First-principles data

HSE06+D3 predicts that a sheet of CaPS3 (R-3) (2 layers) has a computed band gap of 3.98 eV.